Computed values

r²SCAN run on Mg2Sn5Se12 (magnesium tin selenide) (P2/m) finished: net spin moment = 0.0 μB per atom
r²SCAN run on tetragonal palladium(II) sulfide finished: net spin moment = 0.0 μB per atom